Within harmonic transition-state theory on RPBE//rev-vdW-DF2, SiH2I2(ads) → SiHI2(ads) + H(ads) on Si-terminated PtSi(011), axes b < a < c, at an F precoverage of 5.1 nm⁻² (1.58 nm² cell) (remark: any barrier to entering the layer is left out) is found to have a base-10 logarithm of the reaction probability per incident gas molecule at 300 °C, if not blocked by the layer of -15.9.
Within harmonic transition-state theory on rev-vdW-DF2, the reaction HF* → F* + H* on Ru/Si-terminated CsCl-type RuSi(110) precovered with 14.4 F per nm² (0.97 nm² cell) (remark: this method missed its lab check on clean surfaces' barriers; the layer has a lower arrangement that the search missed; the surface itself rearranges; counts from the reactant's rearranged layer; the search may have missed a lower arrangement of the layer; may include a further rebuilding of the surface; the layer is metastable) is found to have a base-10 logarithm of the reaction probability per incident gas molecule at 300 °C, if not blocked by the layer of -12.4.